crystal & symmetry & case & method & remark & result \\
\hline
F at the coincidence heterointerface formed by Ta-terminated trigonal Ta$_2$N(0001) and Cu(111) & - & 1 solute per 0.72 nm², 13:9 surface unit cell match, twist angle 13.9°, Ta$_2$N strain -1.2% and -1.2% & RPBE & not checked against measurements; an idealized interface, with no sites tried inside the Ta2N & ΔE$_{seg}$ for the most stable segregation site, bulk Cu substitutional reference (negative = attractive) -1.02 eV \\
gaseous Ta(NH2)4 & - & name: tetraamidotantalum & G0W0@ωB97X-D3(BJ)//ωB97X-D3(BJ) & not checked against measurements & ionisation energy of occupied level 7, counted from the highest, degenerate levels grouped 13.6 eV; ionisation energy of occupied level 8, counted from the highest, degenerate levels grouped 15.7 eV; ionisation energy of occupied level 9, counted from the highest, degenerate levels grouped 15.9 eV; ionisation energy of occupied level 10, counted from the highest, degenerate levels grouped 25.4 eV \\
SiO$_2$/4H-SiC(11-20) stack & - & Si atom (bonded to 3 O at 1.62 to 1.65 Å and 1 Si at 2.49 Å; 1.3 Å from the defect's centre; 3.8 Å into the amorphous SiO2 from the interface) at an O vacancy (charge 0; 3.9 Å into the amorphous SiO2 from the interface) in a stack & HSE06 hybrid DFT & one small model of the interface & IAO partial charge on Si in the ground state 1.42 e \\
clean Co(0001) surface & - & C atom (bonded to H, 2 C and Ru; C-C 1.42 Å, C-Ru 2.20 Å; one of 6 alike) of intact adsorbed (benzene)(1,3-cyclohexadiene)ruthenium, surface concentration Γ = 1.19 nm⁻² & r²SCAN ΔSCF on r²SCAN+rVV10 geometries & not checked against measurements; partly dissociated, with a bond stretched by over 18% & initial-state part of the C 1s shift (relative to C bonded to H, 2 C and Ru in gaseous Ru(C6H6)(chd), a mean over 6 such atoms, after adding the adsorbate-free surface's work function) 1.68 eV \\
Ge & Fd-3m & ordered alloy with Ti on 1 of 16 Ge sites, neutral Ge15Ti cell of symmetry F-43m, in shear on (111) along [11-2], other stresses relaxed & GGA-PBEsol & the structure may change to another form before the highest stress & true shear stress τ at γ = 31.5% 3.34 GPa; true shear stress τ at γ = 35% 0.98 GPa \\
amorphous In-Ga-Zn-O (In:Ga:Zn = 2:1:2) & - & O atom (neighbours Ga at 1.95 Å (which has 5 O), Zn at 1.96 Å (4 O), Zn at 2.00 Å (4 O), In at 2.10 Å (4 O)), pristine, quenched model 7, 1 eV broadening, energies calibrated against the measured ZnO peak & r²SCAN with half a core hole & such values missed their lab check; a learned potential made the glass & O K-edge absorption onset at a cross section of 0.25 Mb 532.05 eV; E$_{centroid}$ (O K-edge XAS, 528–548 eV) 539.08 eV; energy of the sole O K-edge XANES peak 538.9 eV \\
non-crystalline Ga-Zn oxide of metal composition Ga:Zn = 5:1 & - & O atom (bonded to 3 Ga at 1.83 to 1.93 Å) (the lower in coupling of 2 such), quenched, defect-free, sample ID 8 & LAK on r²SCAN geometries & such values missed their lab check; a learned potential made the glass & nuclear quadrupole coupling constant C_Q of ¹⁷O 5.03 MHz \\
an O vacancy near the interface of HfO2/SiO2 on Si(001) & - & 0.8 Å into the amorphous SiO2 from interface 3, the second interface of SiO2 with HfO2, at a site bonded to 2 Hf + 1 Si & r2SCAN meta-GGA & one site in one model; a metastable level in HSE06; not converged with the cell's size; the same calculation in HSE06 missed its lab check & E(+2/+1) − E$_V$, with E$_V$ of Si 0.21 eV \\
reaction Ru(cymene)* → Ru(cyclo[C(C(CH3)2)CHCHC(CH3)CHCH])* + H* on Ru(0001) & - & cymene: p-cymene & harmonic transition-state theory on r²SCAN+rVV10//rev-vdW-DF2 & the same calculation in rev-vdW-DF2 missed its lab check on barriers; an adsorbate's ring lies on the surface, and has nearly left its metal & base-10 logarithm of the per-site reverse rate constant in s⁻¹ at 300 °C and unit coverages -0.5 \\
oxygen vacancy near the a-La$_2$O$_3$/a-HfO$_2$ interface & - & interface 2, depth 5.2 Å into a-HfO$_2$, 3 hafnium neighbors & HISS & one site in one model; includes a wider rearrangement of the stack; not converged with the cell's size; the same calculation in HSE06 missed its lab check & U_eff (q = 0) 0.75 eV \\
bond scission in a free TaF$_5$(PH$_3$) molecule to form TaF$_5$ and PH$_3$ & - & - & CCSD(T)//ωB97X-D3(BJ) & not checked against measurements & bond dissociation energy D_0 0.59 eV \\
Si3H8 adsorbed on Si-terminated MnP-type RhSi(011) (axes b < a < c) precovered with 4.4 CH2CHCH2 per nm² & - & surface cell area 1.58 nm² & r²SCAN+rVV10//rev-vdW-DF2 & the same calculation in rev-vdW-DF2 missed its lab check on clean surfaces & surface binding energy of the adsorbate, E$_b$ (negative if bound) -0.48 eV \\
wurtzite zinc monoxide & P6$_3$mc & Li–Na defect pair (LiZn–NaZn), lowest-energy configuration for each charge state & DD-r²SCAN & the pair may not be bound; not checked against measurements & minimum eigenvalue of the elastic dipole tensor P(q = -2), electron chemical potential at the VBM (positive for a defect that expands the host) 1.4 eV; P$_2$ (principal elastic dipole components ordered P$_1$ ≤ P$_2$ ≤ P$_3$, positive = expansive), q = -2, E$_F$ = E$_{VBM}$ 1.8 eV; elastic dipole tensor, max. principal value (q = -2, E$_F$ at VBM, > 0 for expansion) 1.8 eV \\
amorphous SiO$_2$ film with Mo(110) top and bottom electrodes and 1.8 × 10¹⁴ cm⁻² of extra oxygen & - & Mo atom (bonded to 1 O at 2.38 Å, 1 B at 2.44 Å and 9 Mo at 2.61 to 3.19 Å; bonded to the added B; in the electrode's outer plane) at interstitial B (1.7 Å into the amorphous SiO2 from the electrode's outer plane) in a stack & r²SCAN ΔSCF & atoms' shifts narrowly missed their lab check; one small model of the interface; the stack has a lower, rebuilt form; includes a wider rearrangement of the stack & Mo 3d5/2 BE (vs. E$_F$, calibrated to one measured line) 227.98 eV; Mo 3d XPS peak shift on the binding-energy scale, measured from the mean position inside the defect-free electrode -0.09 eV \\
amorphous In-Ga-Zn-O (In:Ga:Zn = 2:1:3) & - & O atom (bonded to 1 In and 2 Ga; 3.36 Å from the defect) at an O vacancy holding two H (charge +2; as one H on metal and a hydroxyl; the missing O was bonded to 3 In and 1 Zn; nearest metals In at 2.1 Å, In at 2.1 Å, Zn at 2.5 Å, In at 2.6 Å and Zn at 3.2 Å) & r2SCAN meta-GGA & such values missed their lab check; a learned potential made the glass & nuclear quadrupole coupling constant C_Q of ¹⁷O 4.80 MHz; electric-field-gradient (EFG) asymmetry η 0.30 \\
the aqueous cleavage of the Ti-O bond of Ti(OH)2F-OTi(OH)3 (a cluster model of TiO2) by HCl & - & 3 further explicit waters, etchant at 1 mol/L, its parts already together, a second alternative to the lowest path found, a path on which the metal first binds the new group & r²SCAN-D4/SMD//B3LYP-D4 & this method missed its lab check; the metal has fewer neighbors than in many solids, so may react far more easily than its film; the metal may hold too few waters; ωB97M-V's barriers on metals are below measured ones; forms with a further bridge, which can be much lower, were left out & activation free energy at 25 °C (largest rise from the reactants or any earlier minimum) 45.9 kJ/mol \\
reaction H2* → 2 H* on Al-terminated γ-TiAl(110) precovered with 4.4 N(CH3)2 per nm² & - & surface cell area 1.37 nm² & optB88-vdW//rev-vdW-DF2 & the same calculation in rev-vdW-DF2 missed its lab check on clean surfaces' barriers; the saddle is mainly another motion than the bond's breaking & E$_{TS}$ − E$_{IS}$, with the adsorbed reactant as initial state 0.63 eV; reverse barrier referenced to the products adsorbed separately 2.12 eV; transition-state energy relative to the gas-phase reactant 0.53 eV \\
bixbyite yttrium sesquioxide & - & N–Si defect pair (NO–SiY), charge +3, spin 1/2, on the Y site with 6 O at a mean 2.28 Å, about C1 symmetry, nucleus: O with 3 Y at 2.17 to 2.19 Å, 2.99 Å from the atom with the most spin & DD-PBE0 on HSE06 geometries & - & isotropic part of the ¹⁷O hyperfine tensor -6.39 MHz; ¹⁷O dipolar hyperfine coupling T (A∥ = a$_{iso}$ + 2T) -4.00 MHz; oxygen-17 quadrupole coupling constant (QCC) 0.99 MHz; Voronoi atomic spin population ρ 0.023 electrons \\
gaseous CuCl(py) & - & name: chloro(pyridine)copper & G0W0@ωB97X-D3(BJ)//ωB97X-D3(BJ) & not checked against measurements & ionisation energy of occupied level 1, counted from the highest, degenerate levels grouped 8.5 eV; ionisation energy of occupied level 2, counted from the highest, degenerate levels grouped 8.7 eV; ionisation energy of occupied level 3, counted from the highest, degenerate levels grouped 9.5 eV; ionisation energy of occupied level 4, counted from the highest, degenerate levels grouped 10.1 eV; ionisation energy of occupied level 5, counted from the highest, degenerate levels grouped 10.2 eV; ionisation energy of occupied level 6, counted from the highest, degenerate levels grouped 10.7 eV \\
MgO & Fm-3m & Hg on Mg's site, net spin 1 μB at charge +1 and 0 μB at charge 0 & DD-r²SCAN + one-dimensional multiphonon theory with HSE06 coupling & other routes probably dominate; such values missed their lab check badly, and real capture can be far faster & direct MPE hole capture cross section at 300 K (initial charge 0) 1.4e-19 cm² \\
zincblende carborundum & - & Te–vacancy defect pair (TeSi–VSi), in the lowest-energy configuration along its migration path & HSE06 hybrid DFT & a rival form or path lies close; not checked against measurements & relaxation volume at charge +1, Fermi level at the top of the valence band -2.1 Å³; charge-state +1 relaxation volume, Fermi level pinned to the conduction band edge -2.5 Å³ \\
reaction Al(EtCp)(CH3)2* → Al(EtCp)(CH3)* + CH3* on Al-terminated Ni2Al3(10-11) & - & - & optB88-vdW//rev-vdW-DF2 & the same calculation in rev-vdW-DF2 missed its lab check; the saddle has no imaginary mode on a rigid slab; the saddle is mainly another motion than the bond's breaking; further bonds break past the saddle & transition-state energy relative to the gas-phase reactant -1.88 eV \\
theta-aluminum(III) oxide & - & Si–Si defect pair (SiAl–SiAl), charge -1, spin 1/2, on the Al site with 4 O at a mean 1.77 Å and the Al site with 6 O at a mean 1.93 Å, about Cs symmetry, nucleus: O with 1 Si at 1.70 Å and 2 Al at 1.82 to 1.88 Å, 1.7 Å from the atom with the most spin, mean of 2 alike & HSE06 hybrid DFT & this charge is never the stable one & PAW-sphere p spin population of the atom 0.050 electrons \\
Cl-modified TiN(100) (16.8 Cl nm⁻² added to the bare surface) & - & recoil ejection of TiCl3 from the surface, TiCl$_3$ launched as a whole along the outward normal, its Ti having 3 bonds to surface Cl and lying 1.69 Å below the outermost atom, 0.71 nm² surface cell, T = 0 K & r2SCAN meta-GGA & - & ⟨d(Ti-Cl)⟩ to the surface before the kick 2.57 Å; mean Ti–Cl bond distance within the group prior to the kick 2.19 Å; group Bader charge q$_{Bader}$ before recoil 0.60 e; Bader partial charge on the recoil titanium atom before it is kicked 1.98 e; mean partial charge from Bader analysis on the chlorine attached to it before momentum transfer -0.59 e \\
perovskite SrTiO3 with 4 Ba for Sr in 8 formula units & - & one quasi-random cell, (110) film clamped to the lattice of SrRuO3, space group Ama2 & DFT-LDA & not checked against measurements; functionals give different space groups; for one orientation of the dopants & strain energy relative to the unstrained cell 11.6 meV per formula unit; mean in-plane stress σ$_∥$ (tension positive) -3.6 GPa; biaxial strain ε (ε > 0 for tension) -0.94 % \\
a free-standing (-111) film of 6 cation layers cut from monoclinic (P21/c) ZrO2 & - & bare, doped with 2 Ga for Zr and 1 O vacancy per 44 Å² cell, dopants in the outermost cation layer & r²SCAN+rVV10 & not checked against measurements; the k-mesh can miss a band edge & E$_{vac}$ − E$_{VBM}$ at the surface closest to the dopants 7.11 eV; far-side ionization potential (IP) 6.84 eV; surface electron affinity on the side of the slab closer to the dopants 3.14 eV; electron affinity χ on the far side of the film 2.87 eV; calculated band gap (counting any surface states) 4.0 eV \\
Si(100)-(2×1), with one H on each dimer atom & - & reaction Si-H* + Cu(acac)2 → Si-Cu(acac)* + Hacac (ligand exchange on a hydrogen-ended surface), 1.18 nm² cell & rev-vdW-DF2//r²SCAN+rVV10 & not checked against measurements & energy of adsorption before reaction, with negative values for bound states -0.67 eV; ΔE$_{rxn}$ from the separated reactants to the separated products 0.15 eV; energy of reaction from isolated reactants to adsorbed products, before any product desorbs -0.47 eV; desorption energy E$_{des}$ (gaseous product) 0.63 eV \\
non-crystalline Ga-Zn oxide of metal composition Ga:Zn = 1:2 & - & Ga atom (bonded to 4 O; to 5 O without the defect; 2.30 Å from the defect) at an O vacancy (charge +2; the missing O was bonded to 1 Ga and 3 Zn; nearest metals Zn at 2.1 Å, Ga at 2.3 Å, Zn at 2.5 Å, Zn at 2.7 Å and Zn at 2.9 Å) & HSE06 on r²SCAN geometries & such values missed their lab check; a learned potential made the glass; includes a lasting rearrangement of the glass & ⁷¹Ga quadrupole coupling constant (C_Q) 28.3 MHz \\
reaction TiCpCl3(g) + 7/2 SiH3CH3(g) → TiSi2(s) + 3/2 SiCl2(g) + 17/4 C2H2(g) + 35/4 H2(g) & - & - & r²SCAN+rVV10//rev-vdW-DF2 & this method missed its lab check, putting depositions too far uphill & ΔE$_{rxn}$ (electronic) 16.49 eV; Gibbs reaction energy at 200 °C, all gases at 1 bar each 9.07 eV; Gibbs reaction energy at 300 °C, all gases at 1 bar each 7.79 eV; Gibbs reaction energy at 400 °C, all gases at 1 bar each 6.48 eV \\
stibnite diantimony trisulfide & - & Ba substitutional on Sb (BaSb), Wyckoff position 4c, coordinated by 6 S at an average distance of 2.84 Å & r²SCAN+rVV10 with HSE06 band edges & this method missed its lab check & transition level ε(−1/+1) measured from the VBM 0.43 eV; transition level ε(−1/+1) measured down from the CBM 1.40 eV \\
clean Ag(111) surface & - & surface Ag atom (bonded to H and 9 Ag; level with the adsorbate-free surface's top heavy atom; one of 4 alike) beside the adsorbed product of the step H2 → H* + H* (H2 dissociates at a bond to H), surface concentration Γ = 0.87 nm⁻² & r²SCAN ΔSCF on r²SCAN+rVV10 geometries & the product may have lower forms & Ag 3d5/2 binding energy (referenced to the Fermi level, calibrated to one measured line) 368.25 eV; ΔE$_B$(Ag 3d5/2) relative to the substrate line -0.06 eV; initial-state term of ΔE$_B$(Ag 3d5/2) relative to the substrate line -0.09 eV; ΔBE_final(Ag 3d5/2) vs. substrate peak 0.03 eV \\
beta-trisilicon tetranitride & - & O–H defect pair ($\mathrm{O_{N}}$–$\mathrm{H_{i}}$), N site in a shell of 3 Si, mean radius 1.73 Å, charge states -1 and -2 with net moments of 1 μB and 0 μB respectively, the -2 state being metastable & HISS & one charge is never the lowest (negative U); the pair isn't bound at some charges & total mass-weighted distortion ΔQ (-1/-2) 2.60 amu^½ Å; largest single-atom relaxation between charge states -1 and -2 0.28 Å \\